{"formula": "WMoSe3Te", "sg": "C2/m", "case": "sheet, 1 layer", "xc": "rev-vdW-DF2", "electron effective mass m* [mₑ]": 0.53}
{"formula": "HfGe2Si3N8", "sg": "Cm, #8", "xc": "DFT (LDA)", "electron effective mass m* [mₑ]": 0.39}
{"formula": "LuBiV2O8", "sg": "I-4, #82", "xc": "DFT-PBEsol", "remark": "doubtful", "electron effective mass m* [mₑ]": 2.51}
{"formula": "GeSb2SeTe3", "sg": "R3m, #160", "xc": "DFT (LDA)", "remark": "doubtful: the gap is so narrow that the bands may be inverted", "electron effective mass m* [mₑ]": 0.14}
{"formula": "W2SSe3", "sg": "C2/m, #12", "xc": "optB88-vdW", "remark": "doubtful", "electron effective mass m* [mₑ]": 0.55}
{"formula": "AlSe", "sg": "C2/m, #12", "xc": "rev-vdW-DF2", "electron effective mass m* [mₑ]": 0.42}
{"formula": "KTlAg6Se4", "sg": "Cm", "xc": "DFT (r2SCAN)", "electron effective mass m* [mₑ]": 0.27}
{"formula": "Sn3SSe5", "sg": "Cm", "case": "sheet, 1 layer", "xc": "PBE+D3(BJ)", "remark": "doubtful", "electron effective mass m* [mₑ]": 0.33}
{"formula": "InGa2AlP4", "sg": "Amm2, #38", "xc": "DFT-PBEsol", "electron effective mass m* [mₑ]": 0.19}
{"formula": "Ga4Se3S", "sg": "Cm", "xc": "DFT (LDA)", "electron effective mass m* [mₑ]": 0.12}
{"formula": "Y4CaCdSe8", "sg": "F-43m, #216", "xc": "DFT-PBEsol", "electron effective mass m* [mₑ]": 0.28}
{"formula": "Zn2SeTe", "sg": "P2, #3", "xc": "PBE+rVV10L+U", "electron effective mass m* [mₑ]": 0.08}
{"formula": "Ba2WTeO8", "sg": "I-4", "xc": "DFT-PBE", "electron effective mass m* [mₑ]": 0.98}
{"formula": "Y2ScInN4", "sg": "Cm, #8", "xc": "optB88-vdW", "electron effective mass m* [mₑ]": 0.39}
{"formula": "Si2CSn", "sg": "Pmn21", "xc": "DFT-PBE", "electron effective mass m* [mₑ]": 0.32}
{"formula": "PbSiCS", "sg": "R3m, #160", "xc": "PBE+D3(BJ)", "electron effective mass m* [mₑ]": 0.26}